{"compound": "InScN₂", "space_group": "P4/mmm", "method": "rev-vdW-DF2", "remark": "doubtful: it includes the strain energy of another functional's geometry", "alloy formation enthalpy from the Fm3̄m parent compounds ScN and InN [meV/atom]": 75.39}